DFT results

Ba2PdGa2, (001) film, about 11 Å thick (on the ordered crystal's own axes), with In for the outermost Ga by HSE06 → WF 2.8 eV